Calculated properties

formula, space group, case, method, remark, result
ordered W0.5Mo0.5O3, No. 7, "Nb_W, 1 in 4", revPBE, "doubtful: the moment doesn't fit the electron count, so bands are partly filled on this k-mesh", total spin moment per cell 0.552 μB; largest single-site spin moment (m_max) 0.056 μB
NiAs-type NiBi, -, -, DFT (PBEsol), -, density of states within about 0.2 eV of the Fermi energy 0.631 states/eV per atom
WMo2Si6, C222, -, DFT (PBEsol), -, enthalpy of formation -0.51 eV atom⁻¹
cadmium selenide CdSe, -, "(110)-oriented slab, about 9 Å thick", HSE06@PBE, -, computed band gap E_g 2.15 eV
Li4Fe4P2SbAs, I4mm, -, DFT (PBE), doubtful: it includes the strain energy of another functional's geometry, enthalpy of formation -0.40 eV atom⁻¹
WMo2S3Se3, No. 8, "Sb_Se (next to 3 Mo), 1 in 9", PBE+D3(BJ), -, unit cell dimension a 12.38 Å; unit-cell parameter b 3.238 Å; lattice parameter c 9.665 Å; average distance from the dopant site to its 3 nearest neighbors 2.733 Å; change in cell volume per atom 0.316 %
indium gallium nitride In5GaN6, No. 157, "(10-10) facet, 10.4 Å film", HSE06 hybrid DFT, -, computed band gap E_g 1.27 eV
Re3Co, P63/mmc, -, PET-OMat-S (machine-learned potential), -, volume per atom 13.8 Å^3/atom
Ti3Co4Al5 intermetallic, No. 6, "neutral Al_Ti (site 2 of 3), 24-atom cell", DFT (PBEsol), -, density of states within about 0.4 eV of the Fermi energy 0.683 states/eV per atom
ordered Cd0.25Zn0.75O, No. 38, "Cu_Zn (site 2 of 2), 16.7% Cu", DFT (PBE), -, total spin moment per cell 1 μB; largest single-site spin moment (m_max) 0.571 μB
CaPd2Ge2, I4/mmm, "(100) surface, 4.3 Å film", DFT-LDA, -, work function 4.27 eV
InPN2O, No. 8, -, revPBE, -, computed band gap E_g 1.95 eV